PBEsol run on Co (space group P63/mmc), under a constant hydrostatic pressure of 4 GPa, in shear on (0001) along [1-100], other stresses relaxed, stress and strain counted from the hydrostatic state finished: minimum Co–Co distance at maximum stress among atoms that are neighbors in the unstrained crystal = 2.36 Å, length of the longest original Co–Co bond at the stress maximum = 2.61 Å